First-principles data

| crystal | case | functional | remark | E_B(Ga 2p3/2) − E_B(substrate Ga 2p3/2) [eV] |
|---|---|---|---|---|
| clean (10-10) surface of GaN | surface Ga atom (bonded to 3 N, and to Cl of the adsorbate; level with the adsorbate-free surface's top heavy atom; one of 2 alike) beside intact adsorbed HfCl4, coverage 1.01 per nm² | PBEsol ΔSCF on r2SCAN+rVV10 geometries | its lab check passed, but had no case like this | 0.37 |